Simulation summary

Mg4HfZrPb2 (P4/mmm) by PBEsol → density of states within about 0.4 eV of the Fermi energy 0.506 states/eV per atom, mixing enthalpy with respect to P4/mmm Mg2HfPb and P4/mmm Mg2ZrPb -0.076 meV per atom
ScGeSbSe4 (R3m), neutral Se vacancy (next to 3 Sc), 28-atom cell by LDA → density of states within about 0.4 eV of the Fermi energy 0.315 states/eV per atom
CSi7 (C2/m) by r²SCAN-L → density of states within about 0.4 eV of the Fermi energy 0.415 states/eV per atom
CaY3Ni8 (Cm) by r²SCAN+rVV10 → density of states within about 0.4 eV of the Fermi energy 0.761 states/eV per atom
D022 Al3Nb by r²SCAN-L → density of states within about 0.4 eV of the Fermi energy 0.173 states/eV per atom
Ti5Si3 (P63/mcm), Lu substituting for Ti (8-fold site), 1 in 20 by r2SCAN → density of states within about 0.4 eV of the Fermi energy 0.654 states/eV per atom
Sn3WS4Se4 (Cm), neutral Vac_{Se} defect (site 3 of 3), 24-atom cell by PBEsol → density of states within about 0.4 eV of the Fermi energy 0.386 states/eV per atom
V3TaTe8 (P-6m2), neutral vanadium self-interstitial, 36-atom cell by r²SCAN+D3(BJ) → density of states within about 0.4 eV of the Fermi energy 0.489 states/eV per atom, spin polarization around the Fermi energy 55.65 %, total spin magnetic moment of the cell 16.41 μB, largest on-site spin moment 2.372 μB